ordered Mg$_{0.5}$Zn$_{0.5}$Se (100) surface (Pmn2$_{1}$, No. 31), d$_{slab}$ = 4.1 Å
functional: vdW-DF-cx
E$_{surf}$: 0.53 J m-2

CrSbSe (001) surface (P2$_{1}$3, No. 198), d$_{slab}$ = 9.4 Å
functional: DFT (r2SCAN)
E$_{surf}$: 0.71 J m-2

Hf4SbAsP2 (P-6m2), (11-20) surface, 5.6 Å film
functional: hybrid DFT (HSE06)
remark: doubtful: it includes the strain energy of another functional's geometry
E$_{surf}$: 1.67 J m-2

CaMgPt2Al2 (P-3m1), (10-10) surface, 15.2 Å film
functional: DFT (r2SCAN)
E$_{surf}$: 1.66 J m-2

Mo-Ir-Al compound MoIr$_{2}$Al (P4/mmm, No. 123), (110) face, d$_{slab}$ = 4.0 Å
functional: HISS
remark: doubtful: it includes the strain energy of another functional's geometry
E$_{surf}$: 3.15 J m-2

PtNi2 (C2/m), (010) surface, 5.5 Å film
functional: PET-OMat-S (machine-learned potential)
E$_{surf}$: 2.19 J m-2

La3Pd2Ag (R-3c), (11-20) surface, 3.8 Å film
functional: SevenNet-0 (machine-learned potential)
remark: doubtful: the cell's symmetry or starting geometry may have kept it from a lower structure
E$_{surf}$: 0.67 J m-2

Ir-Cu compound IrCu (P4/nmm, No. 129), (110) face, d$_{slab}$ = 7.7 Å
functional: DFT (r2SCAN)
E$_{surf}$: 2.68 J m-2

Sc2N (P63mc), (11-20) surface, 9.6 Å film
functional: DFT (r2SCAN)
remark: doubtful: the cells may differ in a second way, such as a distortion that only some of them made, so their differences needn't come from the stated change
E$_{surf}$: 1.75 J m-2

IrGeP (100) surface (Pmn2$_{1}$, No. 31), d$_{slab}$ = 10.1 Å
functional: hybrid DFT (HSE06)
E$_{surf}$: 1.88 J m-2

ZrPtSi (zirconium platinum silicide) (P$\bar{6}$2m, No. 189), (10$\bar{1}$0) face, d$_{slab}$ = 15.1 Å
functional: N12
remark: doubtful: it includes the strain energy of another functional's geometry
E$_{surf}$: 2.40 J m-2

monoclinic MgWO$_{4}$ (001) surface, d$_{slab}$ = 7.4 Å
functional: LAK
remark: doubtful: it includes the strain energy of another functional's geometry
E$_{surf}$: 1.41 J m-2

Pd$_{2}$Ni$_{6}$N (palladium nickel nitride) (Fm$\bar{3}$m, No. 225), (111) face, d$_{slab}$ = 12.7 Å
functional: BLYP
remark: doubtful: it includes the strain energy of another functional's geometry
E$_{surf}$: 1.33 J m-2

Ti-Rh-Pt compound Ti$_{3}$Rh$_{2}$Pt$_{2}$ (C2/m, No. 12), (001) face, d$_{slab}$ = 12.6 Å
functional: DFT (r2SCAN)
E$_{surf}$: 2.04 J m-2

SrPt$_{2}$GaGe (strontium platinum gallium germanide) (P4/nmm, No. 129), (100) face, d$_{slab}$ = 8.6 Å
functional: hybrid DFT (HSE06)
remark: doubtful: it includes the strain energy of another functional's geometry
E$_{surf}$: 0.88 J m-2

Ba-Ir-Ga compound BaIrGa$_{2}$ (P6$_{3}$/mmc, No. 194), (10$\bar{1}$0) face, d$_{slab}$ = 3.7 Å
functional: hybrid DFT (HSE06)
remark: doubtful: it includes the strain energy of another functional's geometry
E$_{surf}$: 1.01 J m-2

Au-Ag-Cu compound AuAgCu$_{2}$ (Pmmm, No. 47), (110) face, d$_{slab}$ = 4.4 Å
functional: PET-OMat-S (machine-learned potential)
E$_{surf}$: 0.95 J m-2

MgGaAs (magnesium gallium arsenide) (C2, No. 5), (001) face, d$_{slab}$ = 22.5 Å
functional: MACE-MPA-0 (machine-learned potential)
remark: doubtful
E$_{surf}$: 0.37 J m-2

ZrTiSi (zirconium titanium silicide) (I4/mmm, No. 139), (001) face, d$_{slab}$ = 14.7 Å
functional: hybrid DFT (HSE06)
remark: doubtful: it includes the strain energy of another functional's geometry
E$_{surf}$: 1.84 J m-2

Mg-Rh-Au compound Mg$_{8}$Rh$_{2}$Au (C2/m, No. 12), (001) face, d$_{slab}$ = 12.4 Å
functional: DFT (PBEsol)
E$_{surf}$: 1.20 J m-2

Sc-Pd-Cu compound Sc$_{2}$PdCu$_{2}$ (I4/mmm, No. 139), (110) face, d$_{slab}$ = 11.6 Å
functional: DFT (PBEsol)
E$_{surf}$: 1.42 J m-2

ordered Mg$_{0.2}$Cd$_{0.2}$Zn$_{0.6}$Te (100) surface (Imm2, No. 44), d$_{slab}$ = 6.6 Å
functional: MS0
remark: doubtful: it includes the strain energy of another functional's geometry
E$_{surf}$: 0.32 J m-2

Ca-Y-Cu compound CaY$_{2}$Cu$_{6}$ (P6/mmm, No. 191), (10$\bar{1}$0) face, d$_{slab}$ = 12.5 Å
functional: AM05
remark: doubtful: it includes the strain energy of another functional's geometry
E$_{surf}$: 1.65 J m-2

RhSbS (001) surface (P2$_{1}$3, No. 198), d$_{slab}$ = 6.0 Å
functional: MACE-MPA-0 (machine-learned potential)
E$_{surf}$: 0.83 J m-2

Ba-Ca-Ag compound Ba$_{2}$Ca$_{3}$Ag$_{2}$ (C2/m, No. 12), (110) face, d$_{slab}$ = 12.6 Å
functional: DFT (r2SCAN)
E$_{surf}$: 0.52 J m-2

TiSi (titanium silicide) (Cmcm, No. 63), (010) face, d$_{slab}$ = 4.7 Å
functional: hybrid DFT (HSE06)
remark: doubtful: it includes the strain energy of another functional's geometry
E$_{surf}$: 1.74 J m-2

LaRh$_{2}$P$_{2}$ (lanthanum rhodium phosphide) (P4/nmm, No. 129), (100) face, d$_{slab}$ = 6.2 Å
functional: hybrid DFT (HSE06)
remark: doubtful: it includes the strain energy of another functional's geometry
E$_{surf}$: 1.22 J m-2

KInSe (potassium indium selenide) (Cmcm, No. 63), (001) face, d$_{slab}$ = 13.0 Å
functional: MACE-MPA-0 (machine-learned potential)
E$_{surf}$: 0.40 J m-2

Hf2AsP (R3m), (11-20) surface, 5.5 Å film
functional: r²SCAN+SOC
remark: doubtful: it includes the strain energy of another functional's geometry
E$_{surf}$: 1.77 J m-2

La-Y-Bi compound LaYBi$_{2}$ (R$\bar{3}$m, No. 166), (11$\bar{2}$0) face, d$_{slab}$ = 4.5 Å
functional: TM
remark: doubtful: it includes the strain energy of another functional's geometry
E$_{surf}$: 0.90 J m-2

Ta-W-Ru compound Ta$_{3}$W$_{2}$Ru (P4/mmm, No. 123), (110) face, d$_{slab}$ = 6.8 Å
functional: DFT (PBEsol)
E$_{surf}$: 3.20 J m-2

Sr-La-Ag compound SrLa$_{2}$Ag (P4mm, No. 99), (110) face, d$_{slab}$ = 5.3 Å
functional: DFT (r2SCAN)
E$_{surf}$: 0.59 J m-2